Computed values

formula; symmetry; case; method; remark; result; experiment
GaNb6Pd; #200; neutral Pd_Ga center, 32-atom cell, from the pure elements; PBEsol; -; E_f -0.12 eV; -
FeCuSbAsO6; R3; -; PBEsol; -; magnetic moment 0.30 μB/atom; -
CdO2Zn; #3; In_Cd center (site 2 of 2), 1 in 6; PET-OMat-S (machine-learned potential); -; substitution energy E_sub -0.52 eV; -
NaAuBr2; R-3m; -; vdW-DF2; -; theoretical band-gap energy 2.65 eV; -
O2TeU2; #139; -; PBEsol; -; "unit cell dimension a 3.878 Å; c-axis lattice parameter 12.15 Å"; a = 3.964, c = 12.564 Å (tetragonal)
BrClH4La2; #10; -; rev-vdW-DF2; doubtful: two programs disagree under rev-vdW-DF2; electron effective mass 2.81 m₀; -
Bi2CaPd4; #136; -; r²SCAN; -; cell volume per atom 20.7 A^3/atom; -
S3SeSnZr; #31; freestanding sheet, 1 layer; rVV10; -; ΔE_f -0.88 eV per atom; -
Al3CuFe2; #123; (110) facet, 4.1 Å film; r²SCAN; -; theoretical band-gap energy 0.00 eV; -
CuO8W2Y; #13; Pb_Cu center, 1 in 4; PBEsol+U; -; "total spin magnetic moment of the cell 1 Bohr magnetons; maximum local spin moment 0.183 Bohr magnetons"; -
Fe3Ge2; #166; (10-11) facet, 12.5 Å film; PBEsol; -; magnetic moment 1.01 μB/atom; -
α-BeO; -; Co_Be center, 1 in 36; PBEsol+DMFT; -; "largest lasting magnetic moment of any d shell in the paramagnetic regime 2.824 Bohr magnetons; largest instantaneous d-shell moment m_inst 2.854 Bohr magnetons"; -
Al2Au8Y; #12; Zr_Y center, 1 in 4; PET-MAD-S 1.6 (machine-learned potential); -; substitution energy E_sub 1.33 eV; -
Cd2HgS4Zn; #115; P_S center (next to 2 Cd and 2 Hg), 1 in 16; PET-OMat-S (machine-learned potential); -; substitution energy E_sub 1.44 eV; -
L12 CrPt3; -; Cu_Cr center, 1 in 8; PBEsol; doubtful; total spin magnetic moment of the cell 17.23 Bohr magnetons; -
CsSrCl3; P4/mbm; (100) surface, 7.8 Å film; r²SCAN; -; theoretical band-gap energy 5.59 eV; -